According to DFT-r2SCAN, orthorhombic VSnF5 (#71) (no spin) (remark: doubtful) has an energy difference E − EFM (reference initialized as FM) of 1434 meV per V atom.

According to WC, monoclinic V2GeO6 (#12) (no spin) (remark: doubtful: it includes the strain energy of another functional's geometry) has an energy difference E − EFM (reference initialized as FM) of 54.75 meV per V atom.

At the MS-PBEl level, trigonal vanadium(IV) selenide (#164) (spins alternating (0001) planes) (remark: doubtful: it includes the strain energy of another functional's geometry) shows an energy difference E − EFM (reference initialized as FM) of 3.63 meV per V atom.

According to DFT-PBEsol, orthorhombic VBaSSe2 (#38) (no spin) has an energy difference E − EFM (reference initialized as FM) of 40.70 meV per V atom.

At the DFT-r2SCAN level, cubic VKCs2Br6 (#225) (spins alternating (001) planes) (remark: doubtful) shows an energy difference E − EFM (reference initialized as FM) of 15.58 meV per V atom.

At the RPA@PBEsol level, trigonal PtVS3Se (#156) (no spin) (remark: doubtful: it includes the strain energy of another functional's geometry) shows an energy difference E − EFM (reference initialized as FM) of 58.66 meV per V atom.

At the DFT-HSE06 level, rhombohedral Pt2VS6 (#148) (spins alternating (10-11) planes) (remark: doubtful: it includes the strain energy of another functional's geometry) shows an energy difference E − EFM (reference initialized as FM) of -236.7 meV per V atom.

At the rev-vdW-DF2 level, SnV2S6 (C2/m) (no spin) shows an energy difference E − EFM (reference initialized as FM) of 4.88 meV per V atom.